sodium niobium oxide (NaNbO3) (space group No. 19), oxygen-site fluorine by a hydrogen-like model (on r2SCAN's band mass) (remark: a hydrogen-like estimate) => dopant donor ionization energy EC − ED 0.00 eV, deepest defect level measured from the nearest band edge 0.00 eV